First-principles data

Compound	Space group	Case	Functional	Remark	Result
a-InGaZnO (In:Ga:Zn = 5:1:3)	-	Zn atom (bonded to 4 O at 1.91 to 2.07 Å), defect-free, quenched sample 4	HSE06 on r2SCAN geometries	such values missed their lab check; a learned potential made the glass	⁶⁷Zn quadrupolar coupling constant C_Q 18.2 MHz
ordered ZrSb0.5P0.5	P6_3/mmc, No. 194	r2SCAN structure	LAK	-	ρ₀λ product along a (constant mean free path approximation) 35.2 ×10⁻¹⁶ Ω m²; ρλ along the c axis at constant λ 46.8 ×10⁻¹⁶ Ω m²; ρλ product (constant mean free path, from the direction-averaged conductivity) 38.4 ×10⁻¹⁶ Ω m²
gaseous triisobutylaluminium (Al(iBu)3)	-	C atom (bonded to 2 H, C and Al; one of 3 alike), isolated molecule	RPBE ΔSCF on r2SCAN+rVV10 geometries	its lab check passed, but lacked some of these elements	C 1s core ionization energy (vacuum-level reference, calibrated using one measured peak) 288.91 eV; carbon 1s core-electron binding energy shift (ΔCEBE) from C bonded to 4 H in gaseous CH4 -1.93 eV
isolated neutral S–Sr diatomic system	-	lowest electronic state found, spin-unrestricted	scalar-relativistic ωB97M-V	unlike r2SCAN's	N↑ − N↓ at 1.2 Å separation 0.00; N↑ − N↓ at 1.4 Å separation 0.00